First-principles data

When InP:Be (F-43m, [Be] = 1.2×10²¹ cm⁻³, 6.25% of the In sublattice) (ordered doping with neutral centers, lattice parameters constrained to undoped r2SCAN+rVV10 values, excluding spin-orbit coupling) is calculated with HSE06 on r2SCAN geometries (remark: this method missed its lab check), the Burstein–Moss shift of the undoped host at the same hole concentration in the rigid-band approximation is 0.536 eV, the optical effective mass of the undoped host at the same hole concentration in the rigid-band approximation is 0.522 m0 and the rigid-band unscreened plasma energy of the pristine host at equal hole density is 1.80 eV.
We ran ωB97M-V//ωB97X-D3(BJ) on the gas-phase dissociation Al(NCO)⁺ → Al + NCO⁺ (remark: not checked against measurements) and found that its energy of dissociation at 0 K is 7.82 eV.
We ran HSE06 ΔSCF on r2SCAN geometries on an O atom (of a hydroxyl; neighbours Zn at 2.00 Å (which has 5 O), In at 2.18 Å (6 O), In at 2.25 Å (6 O); H at 1.007 Å; 1.01 Å from the defect) at interstitial H (charge +1; as a hydroxyl; nearest metals Ga at 2.4 Å, In at 2.5 Å, Zn at 2.6 Å, In at 2.6 Å and Zn at 3.0 Å) in amorphous mixed oxide of indium, gallium and zinc in the atomic proportions 2:1:1 (remark: a learned potential made the glass; without the cell's charged background, about 0.2 eV higher per unit of positive charge) and found that its O 1s binding energy relative to the average for oxygen in the defect-free film is 1.43 eV.
When the gas-phase reaction TeH(OtBu) → TeH(OH) + Me2C=CH2 is calculated with PBE0-D3(BJ), the imaginary frequency of the transition state (absolute value) is 1390 cm⁻¹, the transition-state C-H bond length (bond being broken) is 1.306 Å, the transition-state O-C bond length (bond being broken) is 2.104 Å and the RTS(O-H) for bond formation is 1.307 Å.
When carbon atom replacing selenium in a free-standing InSe monolayer is calculated with rev-vdW-DF2, the equilibrium charge state at midgap is 0.00 e.
When Hf(NEt2)4 adsorbed on hydroxylated anatase TiO2(001), with 4.7 terminal OH per nm² (molecular adsorbate, areal density 0.39 nm⁻²) is calculated with r2SCAN+rVV10 (remark: the gap nearly closes, so it's sensitive to the cell and method; the real surface's reconstruction is left out; at best metastable, as a reacted form is lower in r2SCAN+rVV10), the sum of the net atomic Bader charges over the adsorbate is 0.19 e and the change in vacuum level on adsorption is -0.35 eV.
We ran scalar-relativistic MP2 on the Al + Bi system (two neutral atoms in free space) (head-on approach along the lowest potential curve found, at the stated c.m. energy) (remark: not checked against measurements) and found that its minimum internuclear distance at a collision energy of 300 eV is 0.832 Å and its minimum internuclear distance at a collision energy of 1000 eV is 0.584 Å.
When an In atom (neighbours O at 2.06, 2.09, 2.10, 2.13, 2.30 and 2.62 Å; nearest metal Ga at 2.95 Å; 4.78 Å from the defect) at an O vacancy (charge +1; the missing O was bonded to 1 In, 2 Ga and 1 Zn; nearest metals Ga at 1.8 Å, In at 1.9 Å, Ga at 2.1 Å, Zn at 2.5 Å and Zn at 3.5 Å) in amorphous mixed oxide of indium, gallium and zinc in the atomic proportions 1:2:1 is calculated with HSE06 on r2SCAN geometries (remark: not checked against measurements; a learned potential made the glass; this method's Ga and In couplings were 30 to 70% too small in two measured radicals; the isotropic part lacks core polarization; this form is never the stable one in HSE06), the isotropic hyperfine constant A_iso of ¹¹⁵In is 26.3 MHz, the principal value of A(¹¹⁵In) with the smallest magnitude is 25.1 MHz, the middle eigenvalue of the In-115 hyperfine matrix (ordered by magnitude) is 25.1 MHz and the principal ¹¹⁵In hyperfine coupling constant of greatest magnitude is 28.7 MHz.
We ran rev-vdW-DF2//r2SCAN+rVV10 on the reaction NMe2* → MeN=CH2* + H* (ligand's decomposition on a metal; following HNMe2 → NMe2* + H) on bare Mo(110) (1.12 nm² cell) and found that its activation energy Ea is 0.59 eV and its energy barrier of the reverse step is 1.00 eV.
When the gas-phase dissociative electron attachment e⁻ + Ta(O)Me3 → TaMe3 + O⁻ is calculated with PBE0-D3(BJ)//ωB97X-D3(BJ) (remark: not checked against measurements; a ground state's spin is unsure), the Eth (thermochemical, 0 K) is 7.16 eV.
We ran DFT (r2SCAN) on (111) cleavage through a layer of substitutional Ti on Al sites in Al (space group Fm-3m, no. 225) (Γ_Ti = 3.63 nm⁻² (1 per 4 primitive 2D cells), cell charge q = 0, cleaved between atomic planes spaced by 2.30 Å) and found that its cohesive stress at a rigid separation of 2.2 Å is 2.71 GPa.
We ran PBEsol ΔSCF on r2SCAN+rVV10 geometries on a Br atom (in AlBr2; bonded to Al; accepting 3 H bonds from N; one of 2 alike) of the adsorbed product of the step N-H* + AlBr3 → N-AlBr2* + HBr on AlN(10-10), with one NH2 on each top Al and one H on each top N (coverage 1.08 per nm²) (remark: its lab check passed, but had no case like this; the product may have lower forms) and found that its Br 3d5/2 core-level binding energy (CLBE, from the surface's pre-adsorption vacuum level, aligned to one measured peak) is 73.27 eV.
We ran DD-PBE0 on r2SCAN geometries on an Ru atom dissolved interstitially in amorphous GeSe2 (+1 charge state, Fermi level at the middle of the gap, averaged over supercells using the most stable site in each) (remark: not checked against measurements; a learned potential made the glass; the guest binds to a flaw of the glass in some cells; an electronic state is unsure) and found that its incorporation energy relative to an isolated Ru atom is -5.86 eV.
We ran RPBE on r2SCAN geometries on a primary knock-on oxygen atom in SiO2 (α-quartz structure, PKA coordinated by 2 Si, 180-atom supercell, T = 0 K, recoil direction ~3° from [0001] and 68° from the direction to a bonded neighbor, impact parameter 1.2 Å to the O atom 3.0 Å ahead, single trajectory at a PKA energy of 14.3 eV) (remark: not checked against measurements) and found that its stored defect energy after relaxation is 7.67 eV.
We ran HSE06 on r2SCAN+rVV10 geometries on vacancy-compensated Sc-doped Pca2₁ Hf0.5Zr0.5O2, Sc on 6.25% of cation sites and vacancies on 1.56% of O sites ((111) film, εxx = εyy = -1%, single SQS cell (Hf15Zr15Sc2O63)) (remark: not checked against measurements) and found that its calculated E_gap (counting any defect levels) is 5.02 eV.
We ran PBE0-D3(BJ)//ωB97X-D3(BJ) on the gas-phase dissociative ionization e⁻ + In(O)Me → InMe⁺ + O + 2 e⁻ (remark: not checked against measurements) and found that its Eth (thermochemical, 0 K) is 10.58 eV.
We ran ωB97X-D3(BJ) on gaseous TaHF⁺ (triplet, cation of: fluorohydridotantalum) and found that its ω_harm (mode 1 of 3, numbered by increasing wavenumber) is 504 cm⁻¹, its ω_harm (mode 2 of 3, numbered by increasing wavenumber) is 795 cm⁻¹ and its ω_harm (mode 3 of 3, numbered by increasing wavenumber) is 2015 cm⁻¹.
When aqueous Ga-O scission with HCl as the etching species (Ga(OH)2(H2O)-OGa(OH)2(H2O) cluster for Ga2O3) (3 more waters included explicitly, 1 mol dm⁻³ etchant with its components already associated, metal first takes up the new ligand) is calculated with LC-ωPBE-D3(BJ)/SMD//B3LYP-D4 (remark: this method missed its lab check; includes the metal's uptake of water; the metal may hold too few waters; forms with a further bridge, which can be much lower, were left out), the G(reactant complex) − G(separated reactants) at 25 °C is -28.8 kJ/mol, the free energy of the Ga–Cl bond-forming transition state TS1 relative to the isolated reactants at 25 °C is -3.8 kJ/mol, the free energy at 25 °C of the intermediate with the bond unbroken and a new non-aqua ligand on the metal centre, relative to the isolated reactants is -44.1 kJ/mol, the G_rel(TS2) at 25 °C (Ga–O bond rupture, isolated reactants = 0) is -13.9 kJ/mol and the ΔG of the product complex vs. separated reactants (25 °C) is -29.6 kJ/mol.
We ran ωB97M-V//ωB97X-D3(BJ) on the gas-phase electron-impact dissociative ionization e + RuH(PF3)2 → RuH(PF3)⁺ + PF3 + 2e (remark: not checked against measurements) and found that its Eth (thermochemical, 0 K) is 9.25 eV.
When Co on Ti's site in Ti3SiC2 (space group P63/mmc) (the lowest of the inequivalent sites) is calculated with DFT (r2SCAN), the net Bader charge of cobalt is 0.37 e, the μ(Co) is 0.83 μB, the relaxation volume is -5.6 Å^3, the shortest cobalt-carbon distance is 2.07 Å and the shortest cobalt-silicon distance is 2.54 Å.
When an In atom (bonded to 6 O; 3.32 Å from the defect) at an O vacancy (charge 0; the missing O was bonded to 1 In, 1 Ga and 2 Zn; nearest metals In at 1.7 Å, Zn at 1.9 Å, Zn at 2.1 Å, Ga at 2.6 Å and In at 3.3 Å) in InGaZnO4 with an amorphous structure is calculated with LAK on r2SCAN geometries (remark: such values missed their lab check, which had only other elements; a learned potential made the glass), the ¹¹⁵In quadrupolar coupling constant C_Q is 125 MHz.
When aqueous-phase PO(OH)2-OPO(OH)2 (prior to attack on the bond marked by the dash) is calculated with B3LYP-D4/C-PCM, the P–O distance to the leaving group is 1.608 Å.
When HfO2 (polar orthorhombic, No. 29) doped with Sc and Ta on 6.25% and 6.25% of the cation sites respectively (relaxed lattice parameters and positions (zero stress), one Hf28Sc2Ta2O64 SQS, no configurational averaging) is calculated with hybrid DFT (HSE06), the mean static k value at fixed strain is 21.4, the static dielectric constant along the long a axis at fixed strain is 18.8, the ε22^S (static) is 23.3 and the static relative permittivity εr along the polar c-axis at constant strain is 22.0.
We ran DFT (r2SCAN) on Ru substituting for Ir at the Σ3 (112)[1-10] symmetric tilt grain boundary in CsCl-type IrAl (substituting on the most compressed Ir site, one solute atom per 0.88 nm²) (remark: not checked against measurements) and found that its segregation energy from substitutional solution in the IrAl bulk (negative when the solute is bound) is 0.17 eV.